Compound  Case  Method  Remark  Result
amorphous In-Zn mixed oxide with a molar In-to-Zn ratio of 1:5  O atom (neighbours Zn at 1.96 Å (which has 5 O), Zn at 2.00 Å (4 O), In at 2.10 Å (5 O), In at 2.35 Å (6 O)), defect-free, quenched sample 6  LAK ΔSCF on r2SCAN geometries  not checked against measurements; a learned potential made the glass  ΔBE(O 1s) relative to the O mean in the defect-free film -0.25 eV
amorphous Ga-Zn mixed oxide with a molar Ga-to-Zn ratio of 1:5  O atom (of a hydroxyl; neighbours Zn at 1.99 Å (which has 4 O), Zn at 2.00 Å (5 O), Zn at 2.07 Å (5 O); H at 1.008 Å; 1.01 Å from the defect) at interstitial H (charge +1; as a hydroxyl; nearest metals Zn at 2.4 Å, Zn at 2.5 Å, Zn at 2.5 Å, Zn at 2.6 Å and Zn at 2.8 Å)  HSE06 ΔSCF on r2SCAN geometries  a learned potential made the glass; includes a lasting rearrangement of the glass; without the cell's charged background, about 0.2 eV higher per unit of positive charge  ΔBE(O 1s) relative to the O mean in the defect-free film 0.50 eV
pristine (001) facet of C54-type TiSi2  O atom (bonded to C; one of 2 alike) of intact adsorbed dicobalt hexacarbonyl tert-butylacetylene, coverage 0.64 per nm²  r2SCAN ΔSCF on r2SCAN+rVV10 geometries  not checked against measurements; the thin slab distorts; the surface is metastable, as it has a lower form; partly dissociated, with a bond stretched by over 18%; a charge-transfer final state, so the main line may lie higher  ΔEB(O 1s) + Φ(adsorbate-free surface), relative to gaseous Co2(CO)6(HC≡CtBu), O bonded to C -2.91 eV; final-state (screening) part of the O 1s shift (relative to O bonded to C in gaseous CCTBA, after adding the adsorbate-free surface's work function) -2.03 eV
m-hafnium oxide  defect pair of a substitutional niobium impurity at the hafnium site and the nitrogen interstitial, charge 0, on the O site with 3 Hf at 2.04 to 2.14 Å, atom: O with 1 N at 1.47 Å, 1 Nb at 2.01 Å and 2 Hf at 2.18 to 2.68 Å, part of the defect  PBEsol ΔSCF on r2SCAN geometries  such values missed their lab check  O 1s BE shift referenced to the mean over O sites in the pristine host 1.48 eV